Formula & Space group & Method & Remark & Average electron effective mass [m_0] \\
\hline
monoclinic Br₅ClIn₆ & No. 12 & DFT-PBEsol & doubtful & 0.13 \\
trigonal GeMg₂O₄ & No. 164 & r2SCAN+D3(BJ) & - & 0.40 \\